DFT results

1. near-interfacial O_i defect in an a-SiO2/a-InGaZnO4 stack, site 6.2 Å into a-InGaZnO4 as measured from interface 2, bonding partners 1 In + 1 O + 1 Zn and 2 Ga + 1 In + 1 Zn in charge states +2 and -2, respectively: DFT (r2SCAN) (remark: one site in one model; includes a wider rearrangement of the stack; the defect moves or rebonds away from this site; not converged with the cell's size; its depth differs with its charge; the same calculation in HSE06 missed its lab check) effective correlation energy U for defect charge q = -1 -0.58 eV
2. interstitial H near the interface of amorphous HfO2 on monolayer MoS2, 4.3 Å into the amorphous HfO2 from interface 1, bonded to 1 Hf + 1 O at charge +1, bonded to 2 Hf at charge -1: HISS (remark: one site in one model; its depth differs with its charge; the same calculation in HSE06 missed its lab check) effective correlation energy U for defect charge q = 0 -4.24 eV
3. As dangling bond (backed by three Ga) near the interface of HfO2 on GaAs(110), depth 1.1 Å in GaAs, interface 2 = lower (110) GaAs face meeting HfO2: HISS (remark: one site in one model; the same calculation in HSE06 failed its lab check on Si and SiC) effective correlation energy U for defect charge q = 0 0.94 eV
4. interstitial O2 molecule in amorphous In-Ga-Zn oxide (In:Ga:Zn = 3:1:1), site: beside a void, form at q = 0: triplet O2, metal bonds: none on either O: hybrid DFT (HSE06) (remark: a learned potential made the glass; not checked against measurements, and a related check on crystals missed; one site in one model) correlation energy U including structural relaxation 0.56 eV
5. self-trapped holes (a peroxide at charge +2) in amorphous In-Ga oxide (In:Ga = 1:1), on atoms within a few Å of an O site at the top of the valence band, originally bonded to Ga at 1.87 Å, In at 2.04 Å, In at 2.23 Å: hybrid DFT (HSE06) (remark: a learned potential made the glass; not checked against measurements, and a related check on crystals missed; a single hole may be bound too weakly; one site in one model; a lower form of another sort isn't counted) correlation energy U including structural relaxation -0.77 eV
6. a Si dangling bond (backed by three Si) near the interface of HfSiO4 on Si(001), 0.7 Å into the Si from interface 1, the upper (001) face of Si against HfSiO4: TASK (remark: one site in one model; the same calculation in HSE06 failed its lab check) effective correlation energy U for defect charge q = 0 0.93 eV
7. N dangling bond (backed by three Ga) near the interface of Al2SiO5 on GaN(0001), d = 1.2 Å into GaN, interface 2: N-polar GaN(000-1)/Al2SiO5: DFT (r2SCAN) (remark: one site in one model; the same calculation in HSE06 failed its lab check on Si and SiC) effective correlation energy U for defect charge q = 0 0.83 eV
8. self-trapped-hole peroxide state (q = +2) in amorphous InGaZnO4, on atoms within a few angstroms of one oxygen site at the valence band top, originally bonded to gallium at 1.79 Å and zinc at 1.90 and 2.05 Å: hybrid DFT (HSE06) (remark: a learned potential made the glass; not checked against measurements, and a related check on crystals missed; a single hole may be bound too weakly; one site in one model) correlation energy U including structural relaxation -0.25 eV
9. V_O near the SiO2/4H-SiC interface, polar (0001) and (000-1) faces, 0.7 Å into the amorphous SiO2 from interface 2, the C face, (000-1), of 4H-SiC against SiO2, at a site bonded to 1 C + 1 Si: hybrid DFT (HSE06) (remark: one site in one model; the defect moves or rebonds away from this site; this method missed its lab check) effective correlation energy U for defect charge q = -1 -0.72 eV
10. oxygen interstitial defect in a-In-Zn-O, In/Zn = 1/2, at a site where it rests at charge 0 as a peroxide ion, with O bonded to Zn at 1.97 Å, In at 2.09 Å, and O bonded to Zn at 2.06 Å, Zn at 2.12 Å, Zn at 2.18 Å: hybrid DFT (HSE06) (remark: a learned potential made the glass; not checked against measurements, and a related check on crystals missed; a single hole may be bound too weakly; one site in one model; a lower form of another sort isn't counted) correlation energy U including structural relaxation -0.59 eV
11. near-interfacial H_i defect in an a-HfO2/a-InGa3Zn2O8 stack, amorphous InGa3Zn2O8 layer, 0.9 Å away from interface 1, bonded to 1 oxygen atom(s) when the charge is +1 and 1 when it is -1: TASK (remark: one site in one model; includes a wider rearrangement of the stack; the H stays a proton, with its electrons on the stack's own atoms; the same calculation in HSE06 missed its lab check) effective correlation energy U for defect charge q = 0 -2.32 eV
12. nitrided-SiO2/Si(110), Si dangling bond (backed by three Si, a centre of the Pb family) near the interface, 0.8 Å deep in Si, measured from interface 1: TASK (remark: one site in one model; the same calculation in HSE06 failed its lab check) effective correlation energy U for defect charge q = 0 0.92 eV
13. holes self-trapped as a peroxide in the +2 charge state in amorphous indium zinc oxide (In:Zn atomic ratio 1:5), at most a few Å from an O site at E_VBM, starting coordination 3 × Zn (r = 1.97, 1.98, 2.09 Å) + 1 × In (r = 2.10 Å): HSE06 (relaxed in HSE06) (remark: a learned potential made the glass; not checked against measurements, and a related check on crystals missed; one site in one model) correlation energy U including structural relaxation -0.64 eV
14. N_O defect in a-In-Zn-O (In/Zn = 2/1), at the position of a host O atom formerly bound to In (2.04 Å), In (2.05 Å) and In (2.11 Å): HISS (remark: a learned potential made the glass; not checked against measurements, and a related check on crystals missed; a single hole may be bound too weakly; one site in one model; includes a lasting rearrangement of the glass) correlation energy U including structural relaxation 0.78 eV
15. N on O's site in amorphous In-Ga-Zn oxide (In:Ga:Zn = 1:4:1), at an O site originally bonded to Ga at 1.81 Å, Ga at 1.93 Å, Ga at 1.94 Å: hybrid DFT (HSE06) (remark: a learned potential made the glass; not checked against measurements, and a related check on crystals missed; a single hole may be bound too weakly; one site in one model; includes a lasting rearrangement of the glass) correlation energy U including structural relaxation -0.65 eV
16. N_O defect in a-Ga-Zn-O (Ga/Zn = 1/5), on O site, pre-defect bond distances 1.82 Å to Ga and 1.96/2.02/2.38 Å to Zn: DD-PBE0 (remark: a learned potential made the glass; not checked against measurements, and a related check on crystals missed; a single hole may be bound too weakly; one site in one model) correlation energy U including structural relaxation 0.37 eV
17. N on O's site in amorphous In-Zn oxide (In:Zn = 1:3), at an O site originally bonded to Zn at 1.95 Å, Zn at 1.98 Å, Zn at 2.01 Å, In at 2.22 Å: HSE06 (relaxed in HSE06) (remark: a learned potential made the glass; not checked against measurements, and a related check on crystals missed; one site in one model) correlation energy U including structural relaxation -0.15 eV
18. V_O near the Si4O5N2/Si(001) interface, within a-Si4O5N2, 2.7 Å beyond interface 2, first shell of 2 Si: HISS (remark: one site in one model; a lower state of another sort isn't counted; the same calculation in HSE06 missed its lab check) effective correlation energy U for defect charge q = +1 -0.08 eV
19. near-interfacial H_i defect in an a-Al2O3/a-InGa3Zn2O8 stack, within amorphous InGa3Zn2O8, 0.6 Å off interface 1, attached to 1 O in charge state q = +1, to 1 Zn in charge state q = -1: HISS (remark: one site in one model; its depth differs with its charge; the same calculation in HSE06 missed its lab check) effective correlation energy U for defect charge q = 0 -4.03 eV
20. an N vacancy near the interface of Si3N4 on the polar faces of Al0.25Ga0.75N, 4.0 Å into the amorphous Si3N4 from interface 2, the N face, (000-1), of Al0.25Ga0.75N against Si3N4, at a site bonded to 3 Si: TASK (remark: one site in one model; the defect moves or rebonds away from this site; the same calculation in HSE06 missed its lab check) effective correlation energy U for defect charge q = 0 -1.37 eV
21. N_O defect in a-In-Ga-O (In/Ga = 3/1), mean of the values at the individual sites: DD-PBE0 (remark: a learned potential made the glass; not checked against measurements, and a related check on crystals missed; a single hole may be bound too weakly) correlation energy U including structural relaxation -0.36 eV
22. self-trapped-hole peroxide state (q = +2) in a-In-Ga-Zn-O with In:Ga:Zn = 4:1:1, on atoms within a few Å of an O site at the top of the valence band, originally bonded to Zn at 2.01 Å, Zn at 2.02 Å, In at 2.13 Å, In at 2.27 Å: DD-PBE0 (remark: a learned potential made the glass; not checked against measurements, and a related check on crystals missed; a single hole may be bound too weakly; one site in one model) correlation energy U including structural relaxation -1.06 eV
23. interface-adjacent O vacancy in the Al2O3/In0.5Ga0.5As(001) heterostructure with a cation-terminated In0.5Ga0.5As surface, 4.5 Å into the amorphous Al2O3 from interface 2, the lower cation-terminated (001) face of In0.5Ga0.5As against Al2O3, at a site bonded to 3 Al: TASK (remark: one site in one model; a lower structure may be missing; the same calculation in HSE06 missed its lab check) effective correlation energy U for defect charge q = +1 -0.05 eV
24. interstitial H near the interface of pseudomorphic Al0.25Ga0.75As on GaAs(001), 5.6 Å into the Al0.25Ga0.75As from interface 1, bonded to 1 As + 1 Ga at charge +1, bonded to 1 Al at charge -1: hybrid DFT (HSE06) (remark: one site in one model; this method missed its lab check) effective correlation energy U for defect charge q = 0 -1.02 eV
25. oxygen vacancy near the a-Al2O3/a-In3GaZn2O8 interface, site in the amorphous In3GaZn2O8 film, 1.4 Å off interface 2, bonds to 1 gallium, 2 indium and 1 zinc: DFT (r2SCAN) (remark: one site in one model; not converged with the cell's size; a lower structure may be missing; the same calculation in HSE06 missed its lab check) effective correlation energy U for defect charge q = +1 -0.48 eV
26. interstitial O in amorphous In-Ga-Zn oxide (In:Ga:Zn = 2:1:1), at a site where it rests at charge 0 as a peroxide ion, with O bonded to In at 2.25 Å, In at 2.30 Å, In at 2.63 Å, and O bonded to In at 2.18 Å, In at 2.29 Å, In at 2.30 Å: HISS (remark: a learned potential made the glass; not checked against measurements, and a related check on crystals missed; a single hole may be bound too weakly; one site in one model; includes a lasting rearrangement of the glass) correlation energy U including structural relaxation -1.56 eV
27. interstitial H near the interface of Si3N4 on Si(001), 1.3 Å into the amorphous Si3N4 from interface 2, bonded to 1 N at charge +1, bonded to 1 Si at charge -1: HISS (remark: one site in one model; a lower state of another sort isn't counted; the defect moves or rebonds away from this site; its depth differs with its charge; the same calculation in HSE06 missed its lab check) effective correlation energy U for defect charge q = 0 -3.13 eV
28. Ge vacancy near the SiO2/strained Si0.75Ge0.25(001) interface (in-plane lattice parameter of Si), at a depth of 7.7 Å in the Si0.75Ge0.25 from interface 1, with 1 Ge + 3 Si as nearest neighbors: hybrid DFT (HSE06) (remark: one site in one model; not converged with the cell's size; this method missed its lab check) effective correlation energy U for defect charge q = 0 0.35 eV, effective correlation energy U for defect charge q = -1 0.31 eV
29. nitrogen-on-oxygen substitutional defect in In2O3 (amorphous), at the position of a host O atom formerly bound to In (2.09 Å), In (2.10 Å) and In (2.17 Å): DD-PBE0 (remark: a learned potential made the glass; not checked against measurements, and a related check on crystals missed; a single hole may be bound too weakly; one site in one model) correlation energy U including structural relaxation 1.38 eV
30. interstitial O in amorphous Ga-Zn oxide (Ga:Zn = 5:1), at a site where it rests at charge 0 as a peroxide ion, with O bonded to Ga at 1.84 Å, and O bonded to Ga at 1.87 Å, Ga at 1.93 Å: DD-PBE0 (remark: a learned potential made the glass; not checked against measurements, and a related check on crystals missed; a single hole may be bound too weakly; one site in one model; a lower form of another sort isn't counted) correlation energy U including structural relaxation -0.74 eV
31. oxygen interstitial defect in a-In-Zn-O, In/Zn = 5/1, peroxide dumbbell when relaxed at charge 0, O–In 2.11/2.27 Å at one end, O–Zn 2.15 Å and O–In 2.23/2.23 Å at the other: HSE06 (relaxed in HSE06) (remark: a learned potential made the glass; not checked against measurements, and a related check on crystals missed; one site in one model) correlation energy U including structural relaxation -0.94 eV
32. silicon vacancy close to the Si(001)/HfO2 interface, at a depth of 8.5 Å in the Si from interface 1, between its upper (001) surface and HfO2, site bound to 4 Si: TASK (remark: one site in one model; the same calculation in HSE06 missed its lab check) effective correlation energy U for defect charge q = +1 0.38 eV